DFT results

N_O defect in amorphous InGaZnO4, charge -1, as a nitride ion, with N bonded to Ga at 1.82 Å, Ga at 1.84 Å, Zn at 1.90 Å
functional: r2SCAN meta-GGA
remark: a learned potential made the glass
largest harmonic vibrational wavenumber with only the defect atoms free to move: 777 cm⁻¹
net Bader charge of that nitrogen atom: -1.53 e